Relaxed structures from a DFT study of O on C's site next to S on C's site in C (Fd-3m)

They can include metastable forms and reference structures, such as a clean host or a free molecule. Learned potentials proposed many of the starting structures, and made any amorphous part.

A periodic cell (C254OS, charge +2), relaxed in DD-r2SCAN (17.3% exact exchange):
256
Lattice="-7.0913 7.0913 7.0913 7.0913 -7.0913 7.0913 7.0913 7.0913 -7.0913" pbc="T T T"
C 6.2 6.202 -6.197
C 7.081 5.323 -5.316
C 5.315 7.091 -5.313
C 6.198 4.433 -4.43
C 4.429 6.204 -4.429
C 3.546 3.546 -3.543
C 7.083 3.549 -3.545
C 5.315 5.32 -3.543
C 3.544 7.092 -3.545
C 2.666 2.661 -2.655
C 6.202 2.661 -2.66
C 4.432 4.434 -2.657
C 7.968 4.438 -2.662
C 2.66 6.208 -2.659
C 6.201 6.208 -2.658
C 4.43 7.979 -2.661
C 3.549 1.775 -1.772
C 7.09 1.775 -1.775
C 1.784 3.548 -1.764
C 5.317 3.546 -1.773
C 8.864 3.552 -1.778
C 3.545 5.322 -1.77
C 7.086 5.32 -1.772
C 5.315 7.094 -1.773
C 3.541 8.864 -1.779
C 10.623 1.765 -1.746
C 2.666 0.89 -0.883
C 6.204 0.89 -0.889
C 9.736 0.881 -0.87
C 0.919 2.66 -0.853
C 4.434 2.661 -0.885
C 7.978 2.657 -0.891
C 2.664 4.436 -0.881
C 6.204 4.43 -0.889
C 0.887 6.209 -0.884
C 4.433 6.21 -0.884
C 2.652 7.981 -0.894
C 0.004 -0.006 0.014
C 3.547 0.009 -0.004
C 7.09 0.004 -0.001
C 10.634 -0.008 0.013
C 1.789 1.775 0.018
C 5.319 1.776 -0.001
C 8.858 1.772 0.006
C 0.007 3.548 0.013
C 3.549 3.547 0.003
C 7.092 3.545 -0.003
C 1.773 5.321 0.002
C 5.318 5.313 -0.004
C 3.538 7.097 0.002
C 1.74 8.866 -0.031
C 2.6 9.759 0.829
C 2.65 -0.871 0.879
C 6.2 -0.878 0.881
C 9.745 -0.891 0.893
C 0.888 0.89 0.895
C 4.432 0.892 0.886
C 7.973 0.886 0.889
C 11.52 0.883 0.895
C -0.884 2.661 0.895
C 2.667 2.661 0.896
C 6.206 2.658 0.885
C 9.75 2.656 0.888
C 0.89 4.436 0.893
C 4.434 4.431 0.887
C 7.981 4.426 0.883
C -0.888 6.208 0.889
C 2.66 6.209 0.889
C 6.209 6.189 0.874
C 0.877 7.981 0.881
C 4.44 7.998 0.89
C 0.869 11.531 0.879
C 3.459 8.878 1.688
C 10.635 -1.776 1.778
C 3.532 -1.742 1.761
C 1.767 0.009 1.775
C 5.317 0.007 1.77
C 8.859 -0.002 1.774
C -0.001 1.775 1.778
C 3.548 1.776 1.777
C 7.089 1.773 1.773
C 10.635 1.771 1.775
C -1.772 3.546 1.775
C 1.775 3.547 1.777
C 5.319 3.544 1.773
C 8.866 3.542 1.772
C 0.001 5.322 1.774
C 3.545 5.316 1.774
C 7.098 5.306 1.771
C -1.774 7.092 1.773
C 1.773 7.097 1.767
C 5.325 7.065 1.761
C -0.008 8.864 1.77
C -1.777 10.633 1.777
C 1.741 10.65 1.761
C 6.183 -2.663 2.669
C 9.751 -2.659 2.663
C 2.6 -2.601 2.651
C 0.868 -0.869 2.659
C 4.425 -0.874 2.654
C 7.972 -0.888 2.662
C -0.892 0.891 2.663
C 2.657 0.892 2.661
C 6.203 0.888 2.658
C 9.747 0.884 2.661
C -2.659 2.658 2.66
C 0.886 2.661 2.663
C 4.432 2.659 2.661
C 7.977 2.656 2.658
C -0.886 4.434 2.661
C 2.658 4.431 2.663
C 6.207 4.425 2.658
C -2.658 6.204 2.658
C 0.887 6.21 2.662
C 4.435 6.193 2.664
C -0.889 7.979 2.658
C 2.661 7.998 2.669
C -2.66 9.749 2.661
C 0.873 9.756 2.654
C 3.459 -3.46 3.532
C 5.312 -1.764 3.541
C 8.868 -1.768 3.547
C 1.74 -1.742 3.545
C -0.01 0.009 3.547
C 3.541 0.007 3.546
C 7.088 0 3.544
C -1.776 1.774 3.546
C 1.77 1.776 3.548
C 5.316 1.773 3.545
C 8.861 1.771 3.544
C -3.543 3.542 3.543
C -0.002 3.546 3.546
C 3.544 3.544 3.548
C 7.091 3.541 3.544
C -1.772 5.32 3.544
C 1.767 5.313 3.547
C -3.542 7.091 3.544
C -0.001 7.094 3.544
C -1.774 8.866 3.545
C 1.763 8.869 3.541
C 7.116 -3.533 3.554
C 5.321 5.306 3.55
C 3.532 7.065 3.554
C 4.44 -2.662 4.412
C 7.992 -2.646 4.438
C 2.652 -0.878 4.429
C 6.204 -0.884 4.432
C 0.883 0.89 4.433
C 4.43 0.888 4.431
C 7.974 0.886 4.429
C -0.889 2.661 4.431
C 2.656 2.659 4.435
C 6.2 2.656 4.428
C 9.748 2.658 4.427
C -2.659 4.433 4.427
C 0.882 4.43 4.433
C 4.429 4.425 4.436
C 7.98 4.424 4.429
C -4.425 6.202 4.429
C -0.887 6.208 4.429
C 2.645 6.189 4.438
C 6.213 6.178 4.442
C -2.658 7.982 4.428
C 0.882 7.978 4.432
C 2.661 9.742 4.412
C 6.324 -4.379 4.553
C 4.378 7.857 4.553
C 5.325 -3.533 5.345
C 3.538 -1.774 5.313
C 7.093 -1.767 5.321
C 1.77 0.004 5.319
C 5.315 0 5.317
C 8.861 0 5.315
C -0.004 1.775 5.319
C 3.544 1.773 5.318
C 7.081 1.772 5.31
C -1.774 3.549 5.312
C 1.768 3.545 5.321
C 5.315 3.541 5.319
C 8.858 3.544 5.31
C -3.545 5.323 5.31
C -0.001 5.32 5.315
C 3.542 5.306 5.327
C 7.096 5.305 5.325
C -5.306 7.086 5.325
C -1.773 7.1 5.31
C 1.766 7.089 5.322
C 7.147 -5.326 5.376
C 5.324 7.034 5.376
C 6.213 -6.215 6.232
C 4.435 -4.436 6.218
C 2.66 -2.661 6.202
C 6.209 -2.646 6.221
C 0.887 -0.888 6.202
C 4.433 -0.888 6.201
C -0.888 0.887 6.203
C 2.66 0.886 6.202
C 6.201 0.886 6.203
C -2.666 2.665 6.193
C 0.881 2.657 6.207
C 4.429 2.656 6.206
C 7.959 2.66 6.188
C -4.441 4.44 6.19
C -0.891 4.438 6.197
C 2.654 4.426 6.21
C 6.2 4.424 6.208
C -6.204 6.203 6.207
C -2.661 6.222 6.188
C 0.882 6.203 6.207
C 4.43 6.172 6.239
C 5.321 -5.322 7.105
C 3.545 -3.546 7.095
C 1.773 -1.774 7.089
C 5.318 -1.768 7.097
C 0.001 -0.002 7.086
C 3.545 -0.002 7.088
C 7.086 0 7.09
C -1.779 1.778 7.083
C 1.777 1.772 7.087
C 5.315 1.771 7.09
C 3.543 3.542 7.095
C 7.081 3.544 7.087
C -3.559 3.558 7.061
C -0.007 3.552 7.093
C -5.323 5.322 7.088
C -1.775 5.35 7.061
C 1.769 5.317 7.093
C 5.315 5.301 7.109
C -2.669 4.49 7.92
C 4.434 -2.659 7.979
C 2.664 -0.891 7.974
C 0.901 0.881 7.965
C 4.432 0.884 7.976
C -0.908 2.651 7.982
C 2.659 2.656 7.978
C 6.198 2.658 7.977
C 0.882 4.43 7.98
C 4.429 4.423 7.988
C -1.788 3.631 8.779
C 3.549 -1.776 8.864
C 1.784 -0.008 8.863
C 0.025 1.765 8.852
C 3.546 1.771 8.864
C 1.774 3.545 8.865
C -0.007 5.317 8.858
O -2.975 2.974 9.436
C 2.667 -2.669 9.749
C -0.767 0.766 9.698
C 2.666 0.883 9.749
C 0.919 -0.92 9.75
C 0.897 2.655 9.755
C 1.789 -1.79 10.635
C 0.056 -0.057 10.645
C 1.784 1.769 10.641
S -1.724 1.723 10.688
C 0.912 0.877 11.534

A periodic cell (C254OS, charge +1, net moment 1 μB), relaxed in DD-r2SCAN (17.3% exact exchange):
256
Lattice="-7.0913 7.0913 7.0913 7.0913 -7.0913 7.0913 7.0913 7.0913 -7.0913" pbc="T T T"
C 6.205 6.198 -6.196
C 7.091 5.317 -5.315
C 5.318 7.087 -5.313
C 4.43 6.2 -4.431
C 7.091 3.546 -3.544
C 5.318 5.315 -3.547
C 2.663 2.66 -2.656
C 6.205 2.66 -2.659
C 4.432 4.429 -2.662
C 7.97 4.434 -2.653
C 6.203 6.203 -2.664
C 4.43 7.975 -2.669
C 9.732 2.668 -2.623
C 3.548 1.774 -1.772
C 7.091 1.776 -1.771
C 1.781 3.546 -1.765
C 5.318 3.544 -1.774
C 3.546 5.314 -1.78
C 7.087 5.318 -1.772
C 5.318 7.087 -1.785
C 3.541 8.862 -1.791
C 10.61 1.767 -1.722
C 8.839 3.546 -1.739
C 2.664 0.888 -0.882
C 6.204 0.889 -0.889
C 9.733 0.88 -0.857
C 0.916 2.66 -0.851
C 4.433 2.66 -0.886
C 7.963 2.66 -0.868
C 2.664 4.434 -0.885
C 6.202 4.429 -0.887
C 0.886 6.207 -0.887
C 4.431 6.198 -0.901
C 2.65 7.975 -0.908
C 0.006 -0.006 0.015
C 3.548 0.003 -0.004
C 7.089 0.001 -0.001
C 10.632 -0.01 0.019
C 1.789 1.773 0.018
C 5.318 1.773 0
C 8.851 1.771 0.017
C 3.548 3.546 0.002
C 7.082 3.544 0.009
C 0.009 3.55 0.019
C 1.774 5.321 0
C 5.316 5.313 -0.007
C 3.544 7.08 -0.027
C 1.738 8.864 -0.045
C 4.436 7.965 0.832
C 2.603 9.747 0.8
C 9.744 -0.894 0.895
C 0.892 0.885 0.896
C 4.432 0.886 0.886
C 7.969 0.883 0.893
C 11.521 0.881 0.898
C -0.882 2.661 0.898
C 2.669 2.66 0.896
C 6.199 2.658 0.891
C 9.746 2.657 0.896
C 0.893 4.438 0.895
C 4.433 4.432 0.886
C 7.974 4.43 0.89
C -0.884 6.213 0.893
C 2.664 6.209 0.881
C 6.207 6.194 0.873
C 0.883 7.984 0.877
C -0.887 9.75 0.886
C 0.886 11.523 0.885
C 3.518 8.876 1.607
C 5.316 7.075 1.75
C 1.774 0 1.776
C 5.316 -0.002 1.771
C 8.854 -0.008 1.775
C 0.003 1.773 1.779
C 3.549 1.772 1.776
C 7.085 1.77 1.776
C 10.633 1.77 1.778
C -1.771 3.549 1.778
C 1.778 3.547 1.777
C 5.315 3.544 1.774
C 8.861 3.544 1.776
C 0.007 5.328 1.775
C 3.546 5.319 1.771
C 7.092 5.313 1.773
C -1.771 7.097 1.776
C 1.788 7.109 1.765
C 0.001 8.866 1.771
C -1.773 10.633 1.776
C 1.772 10.632 1.767
C 2.645 -2.646 2.676
C 0.878 -0.878 2.662
C 4.428 -0.889 2.657
C 7.964 -0.897 2.659
C -0.888 0.887 2.661
C 2.661 0.886 2.66
C 6.199 0.883 2.659
C 9.744 0.881 2.66
C -2.66 2.659 2.659
C 0.89 2.66 2.66
C 4.431 2.658 2.661
C 7.973 2.657 2.658
C -0.882 4.438 2.66
C 2.662 4.433 2.661
C 6.203 4.429 2.658
C -2.657 6.209 2.658
C 0.896 6.217 2.659
C 4.434 6.2 2.661
C -0.884 7.983 2.659
C 2.691 8.018 2.657
C -2.659 9.75 2.661
C 0.888 9.754 2.657
C -0.886 11.521 2.66
C 1.753 -1.754 3.546
C 5.301 -1.784 3.547
C 8.863 -1.773 3.544
C -0.004 0.003 3.544
C 3.544 0 3.547
C 7.083 -0.007 3.543
C 10.634 -0.003 3.542
C -1.774 1.773 3.541
C 1.775 1.773 3.544
C 5.314 1.771 3.544
C 8.858 1.769 3.541
C 0.003 3.547 3.542
C 3.546 3.545 3.546
C 7.086 3.543 3.543
C -1.77 5.324 3.541
C 1.772 5.318 3.544
C 5.319 5.312 3.549
C -3.544 7.095 3.543
C 0.006 7.099 3.543
C -1.772 8.868 3.544
C 1.783 8.881 3.547
C -3.545 10.635 3.546
C 7.106 -3.537 3.553
C 3.536 7.076 3.553
C 3.399 -3.4 3.728
C 7.986 -2.649 4.437
C 2.656 -0.879 4.438
C 6.199 -0.893 4.432
C 9.749 -0.888 4.427
C 0.888 0.887 4.428
C 4.43 0.885 4.432
C 7.97 0.882 4.425
C -0.885 2.661 4.422
C 2.661 2.659 4.43
C 6.197 2.656 4.426
C 9.745 2.658 4.421
C -2.659 4.436 4.421
C 0.888 4.433 4.427
C 4.43 4.428 4.435
C 7.975 4.429 4.425
C -0.883 6.212 4.425
C 2.649 6.196 4.437
C 6.206 6.189 4.442
C -2.657 7.984 4.426
C 0.892 7.983 4.432
C 4.422 -2.642 4.468
C 6.313 -4.373 4.563
C 4.373 7.868 4.563
C 7.09 -1.769 5.324
C 1.772 0.004 5.319
C 5.314 0 5.32
C 8.86 -0.003 5.308
C 0.004 1.773 5.306
C 3.546 1.772 5.318
C 7.079 1.772 5.306
C -1.772 3.549 5.301
C 1.776 3.545 5.312
C 5.316 3.542 5.319
C 8.855 3.546 5.302
C -3.546 5.327 5.302
C 0.003 5.322 5.308
C 3.544 5.31 5.326
C 7.093 5.311 5.323
C -5.311 7.088 5.323
C -1.772 7.103 5.306
C 1.768 7.092 5.324
C 7.14 -5.321 5.378
C 5.324 -3.52 5.369
C 3.544 -1.749 5.352
C 5.32 7.042 5.378
C 6.212 -6.213 6.235
C 4.432 -4.433 6.233
C 2.654 -2.654 6.223
C 6.21 -2.642 6.234
C 0.887 -0.887 6.203
C 4.431 -0.872 6.223
C -0.882 0.882 6.183
C 2.661 0.889 6.204
C 6.202 0.887 6.202
C -2.663 2.663 6.174
C 0.893 2.659 6.19
C 4.431 2.657 6.205
C 7.958 2.658 6.18
C -4.441 4.44 6.177
C -0.885 4.44 6.183
C 2.656 4.427 6.207
C 6.203 4.426 6.209
C -6.204 6.203 6.208
C -2.659 6.224 6.18
C 0.883 6.204 6.205
C 4.43 6.174 6.241
C -1.767 1.766 7.049
C -3.561 3.561 7.037
C -1.774 5.352 7.046
C 5.321 -5.322 7.111
C 3.542 -3.543 7.107
C 1.769 -1.77 7.099
C 5.319 -1.761 7.108
C 0.001 -0.002 7.082
C 3.546 0.009 7.1
C 7.089 0.001 7.091
C 1.777 1.774 7.084
C 5.318 1.773 7.091
C 0.011 3.547 7.064
C 3.545 3.542 7.093
C 7.088 3.543 7.087
C -5.318 5.317 7.087
C 1.769 5.316 7.092
C 5.317 5.301 7.11
C -0.874 2.654 7.923
C -2.657 4.487 7.891
C 4.433 -2.655 7.987
C 2.661 -0.884 7.981
C 0.896 0.884 7.964
C 4.432 0.892 7.982
C 2.659 2.658 7.977
C 0.881 4.426 7.972
C 4.431 4.422 7.987
C -4.432 6.204 7.976
C -0.893 6.207 7.968
C -1.785 3.572 8.698
C 0.016 1.775 8.841
C 3.546 -1.771 8.867
C 1.778 -0.001 8.864
C 3.546 1.775 8.866
C 1.772 3.545 8.862
C -3.541 5.319 8.858
C -0.019 5.303 8.856
C 3.543 5.313 8.868
O -2.843 2.843 9.199
C 2.662 -2.662 9.75
C -0.81 0.809 9.7
C 2.662 0.888 9.75
C -0.927 4.4 9.748
C 0.903 -0.904 9.75
C 0.891 2.656 9.752
C 2.657 4.429 9.752
C 3.546 -3.546 10.631
C 1.78 -1.78 10.634
C 0.03 -0.031 10.642
C 1.778 1.772 10.64
S -1.789 1.788 10.702
C 2.662 -0.884 11.516
C 0.901 0.884 11.533

A periodic cell (C254OS, charge +2), relaxed in r2SCAN:
256
Lattice="-7.1195 7.1195 7.1195 7.1195 -7.1195 7.1195 7.1195 7.1195 -7.1195" pbc="T T T"
C 6.225 6.226 -6.221
C 7.109 5.344 -5.337
C 5.336 7.119 -5.334
C 6.223 4.451 -4.448
C 4.446 6.229 -4.446
C 3.561 3.561 -3.557
C 7.111 3.563 -3.559
C 5.336 5.341 -3.557
C 3.558 7.12 -3.559
C 2.676 2.672 -2.666
C 6.226 2.671 -2.67
C 4.449 4.452 -2.667
C 8 4.456 -2.672
C 2.671 6.233 -2.669
C 6.225 6.232 -2.669
C 4.447 8.011 -2.671
C 3.564 1.782 -1.779
C 7.118 1.782 -1.782
C 10.666 1.772 -1.753
C 1.791 3.562 -1.771
C 5.339 3.56 -1.78
C 8.898 3.567 -1.784
C 3.559 5.343 -1.777
C 7.114 5.341 -1.779
C 5.336 7.122 -1.78
C 3.555 8.9 -1.786
C 2.677 0.894 -0.886
C 6.229 0.893 -0.892
C 9.775 0.884 -0.874
C 0.922 2.67 -0.856
C 4.451 2.672 -0.889
C 8.01 2.668 -0.894
C 6.228 4.448 -0.892
C 2.675 4.454 -0.885
C 0.89 6.233 -0.888
C 4.451 6.234 -0.888
C 2.662 8.013 -0.898
C 0.004 -0.006 0.014
C 3.561 0.009 -0.004
C 7.119 0.004 -0.001
C 10.676 -0.008 0.013
C 1.796 1.782 0.018
C 5.34 1.783 -0.001
C 8.894 1.779 0.006
C 0.007 3.562 0.013
C 3.563 3.561 0.004
C 7.12 3.559 -0.003
C 1.78 5.342 0.002
C 5.339 5.334 -0.004
C 3.551 7.124 0.001
C 1.747 8.901 -0.031
C 2.611 9.797 0.833
C 2.661 -0.874 0.883
C 6.225 -0.881 0.884
C 9.784 -0.894 0.897
C 0.892 0.894 0.898
C 4.45 0.895 0.889
C 8.005 0.89 0.892
C 11.566 0.887 0.898
C -0.888 2.672 0.898
C 2.678 2.672 0.9
C 6.23 2.669 0.888
C 9.788 2.667 0.892
C 4.451 4.448 0.891
C 8.013 4.443 0.886
C 0.893 4.454 0.897
C -0.891 6.233 0.892
C 2.67 6.233 0.892
C 6.234 6.214 0.877
C 0.88 8.013 0.884
C 4.457 8.029 0.893
C 0.873 11.577 0.883
C 3.47 8.907 1.692
C 10.677 -1.783 1.785
C 3.546 -1.749 1.768
C 1.774 0.009 1.783
C 5.338 0.007 1.777
C 8.894 -0.002 1.781
C -0.001 1.782 1.785
C 3.562 1.783 1.784
C 7.118 1.78 1.78
C 10.677 1.778 1.783
C -1.779 3.561 1.783
C 1.782 3.561 1.785
C 5.34 3.558 1.78
C 8.901 3.556 1.779
C 0.001 5.343 1.781
C 3.559 5.337 1.781
C 7.126 5.327 1.778
C -1.781 7.12 1.78
C 1.779 7.124 1.773
C 5.346 7.093 1.768
C -0.008 8.9 1.777
C -1.784 10.675 1.784
C 1.748 10.692 1.768
C 6.208 -2.673 2.679
C 9.789 -2.67 2.673
C 2.611 -2.612 2.663
C 0.872 -0.873 2.67
C 4.443 -0.877 2.665
C 8.004 -0.891 2.673
C -0.895 0.894 2.673
C 2.667 0.895 2.672
C 6.227 0.892 2.669
C 9.786 0.888 2.671
C -2.67 2.669 2.671
C 0.889 2.672 2.673
C 4.45 2.669 2.672
C 8.009 2.667 2.668
C 2.669 4.448 2.673
C 6.232 4.442 2.669
C -0.889 4.452 2.671
C -2.668 6.229 2.668
C 0.89 6.234 2.673
C 4.452 6.217 2.674
C -0.893 8.011 2.669
C 2.671 8.029 2.679
C -2.67 9.788 2.672
C 0.876 9.795 2.665
C 3.47 -3.471 3.553
C 7.145 -3.547 3.568
C 5.333 -1.771 3.555
C 8.903 -1.775 3.561
C 1.747 -1.748 3.559
C -0.01 0.009 3.561
C 3.555 0.007 3.56
C 7.116 0 3.558
C -1.783 1.782 3.56
C 1.777 1.783 3.562
C 5.337 1.78 3.559
C 8.897 1.778 3.558
C -3.557 3.556 3.557
C -0.002 3.56 3.56
C 3.558 3.558 3.562
C 7.119 3.555 3.558
C -1.779 5.341 3.558
C 1.774 5.334 3.561
C 5.342 5.327 3.564
C -3.556 7.119 3.558
C -0.001 7.122 3.558
C 3.546 7.093 3.568
C -1.781 8.901 3.559
C 1.77 8.905 3.555
C 4.457 -2.673 4.43
C 2.662 -0.881 4.447
C 6.228 -0.887 4.45
C 4.447 0.892 4.449
C 8.005 0.89 4.447
C -0.892 2.671 4.448
C 6.224 2.667 4.446
C 9.787 2.668 4.445
C 8.011 4.442 4.446
C -2.67 4.451 4.445
C -4.443 6.226 4.446
C -0.891 6.232 4.447
C -2.668 8.014 4.446
C 0.886 8.01 4.45
C 2.671 9.781 4.43
C 8.024 -2.656 4.456
C 0.886 0.893 4.451
C 2.666 2.669 4.452
C 0.886 4.448 4.45
C 4.447 4.442 4.454
C 2.655 6.214 4.456
C 6.238 6.203 4.46
C 6.349 -4.397 4.571
C 4.395 7.889 4.571
C 3.551 -1.78 5.336
C 7.121 -1.774 5.343
C 1.777 0.004 5.34
C 5.336 0 5.338
C 8.897 0 5.336
C -0.004 1.782 5.34
C 3.558 1.78 5.34
C 7.109 1.779 5.331
C -1.781 3.563 5.333
C 1.775 3.559 5.342
C 5.336 3.555 5.341
C 8.894 3.558 5.331
C -3.559 5.344 5.331
C -0.001 5.341 5.336
C 3.557 5.327 5.348
C 7.124 5.326 5.346
C -5.328 7.114 5.346
C -1.78 7.129 5.331
C 1.773 7.117 5.343
C 7.175 -5.346 5.397
C 5.346 -3.547 5.367
C 5.345 7.063 5.397
C 4.452 -4.454 6.243
C 2.67 -2.672 6.227
C 6.234 -2.656 6.246
C 0.89 -0.891 6.227
C 4.451 -0.891 6.226
C -0.891 0.89 6.227
C 2.671 0.89 6.227
C 6.225 0.89 6.227
C -2.677 2.676 6.217
C 0.884 2.668 6.232
C 4.446 2.667 6.231
C 7.991 2.67 6.213
C 2.664 4.443 6.234
C 6.225 4.442 6.233
C -4.458 4.457 6.214
C -0.894 4.456 6.222
C -6.229 6.228 6.232
C -2.671 6.247 6.213
C 0.885 6.228 6.231
C 6.238 -6.239 6.257
C 4.448 6.196 6.264
C 5.342 -5.344 7.133
C 3.559 -3.56 7.123
C 1.78 -1.781 7.118
C 5.339 -1.775 7.125
C 0.001 -0.002 7.114
C 3.559 -0.002 7.116
C 7.114 0 7.118
C -1.787 1.785 7.111
C 1.784 1.779 7.116
C 5.336 1.778 7.118
C -3.573 3.572 7.089
C -0.006 3.567 7.12
C 3.557 3.556 7.123
C 7.109 3.558 7.115
C -5.344 5.343 7.116
C 1.777 5.338 7.121
C 5.336 5.322 7.138
C -1.782 5.371 7.088
C 4.451 -2.67 8.011
C 2.675 -0.894 8.006
C 0.905 0.884 7.997
C 4.449 0.888 8.008
C -0.911 2.662 8.013
C 2.67 2.667 8.01
C 6.223 2.668 8.009
C 0.886 4.448 8.012
C 4.447 4.44 8.019
C -2.679 4.508 7.952
C -1.789 3.649 8.811
C 3.563 -1.783 8.899
C 1.791 -0.008 8.898
C 0.025 1.772 8.887
C 3.561 1.778 8.899
C 1.782 3.559 8.9
C -0.006 5.34 8.893
O -2.987 2.986 9.474
C -0.771 0.769 9.737
C 2.678 -2.679 9.788
C 0.922 -0.923 9.789
C 2.676 0.887 9.788
C 0.901 2.666 9.794
C 1.796 -1.797 10.678
C 0.056 -0.057 10.687
S -1.732 1.731 10.728
C 1.792 1.776 10.684
C 0.916 0.88 11.579
